DFT results

O1-nickel dioxide (P-3m1), 2D sheet, 1-layer-thick film by rev-vdW-DF2 -> electron affinity χ 7.15 eV
Ga6La2Mn, thin film exposing the (111) face, slab thickness of about 10 Å, indexed in the ordered cell, Ga atoms nearest the surface replaced with Al by DFT-PBEsol -> average nearest-neighbor distance 2.616 Å, vertical height h between the lowest and highest atoms 7.933 Å, nearest-neighbour distance from a substitution site to the rest of the slab 2.504 Å
trigonal AlGa4InP6 (P3m1), neutral Al-on-P antisite defect (site 2 of 6), 36-atom host supercell by DFT-r2SCAN -> mean outward displacement of first-shell atoms from the defect site 0.067 Å, largest host-atom relaxation distance 0.211 Å
monoclinic S4SnV (C2/m), 2D sheet, 1-layer-thick film by rVV10 -> calculated energy gap 0.00 eV
L10 FePt (P4/mmm), (1 1 0)-oriented surface, 5.7 Å thin film by AM05 (remark: doubtful: it includes the strain energy of another functional's geometry) -> surface energy per unit area 2.71 J/m²
wurtzite InN (P63mc), (11-20) surface, 10.7 Å film by PET-OMAD-S (machine-learned potential) -> surface energy per unit area 1.42 J/m²
rhombohedral As2In5NP2 (R3m), Se substituting for P (site 2 of 2), 12.5% Se doping by DFT-r2SCAN -> lattice constant a 4.127 Å, lattice parameter c 50.79 Å, ⟨d⟩ from the doped site to its 4 NNs 2.716 Å, lattice volume change on a per-atom basis 1.220 %
fcc ruthenium by DFT-PBE -> average DOS within approximately ±0.4 eV of the Fermi level 1.126 states/eV per atom
TaNbO5 (P21/m), neutral O vacancy (site 4 of 4), 28-atom cell by DFT-PBE -> mean outward displacement of first-shell atoms from the defect site 0.394 Å, largest host-atom relaxation distance 0.415 Å
MgCdCl4 (C2/m), sheet, 1 layer by PBE+D3(BJ) -> cleavage energy 0.19 J/m²
ordered Ga0.5Al0.5N, thin film exposing the (100) face, thickness ≈ 10 Å, indexed as {11-20} in the underlying hexagonal cell, Sc substituted for the outermost Al by DFT-PBEsol -> calculated lowest direct bandgap 2.285 eV
zinc-blende BP (F-43m), (110) surface, 9.6 Å film by DFT (LDA) -> electron affinity χ 5.32 eV
monoclinic S2Se2SnZr (Pm), 2D sheet, thickness of 2 layers by DFT-HSE06 (remark: doubtful) -> electron affinity χ 6.32 eV
cubic CoMn (Pm-3m), (1 1 0)-oriented surface, 9.9 Å thin film by DFT-PBE -> magnetic moment per atom 1.96 μB/atom
rock-salt SnSe (Fm-3m) by DFT-PBEsol -> calculated energy gap between occupied and unoccupied states 0.000 eV
trigonal ordered MoS0.75Se1.25 (P3m1), P substituting for S (site 3 of 3), 1/9 substitution by PBE+D3(BJ) -> substitution energy 1.65 eV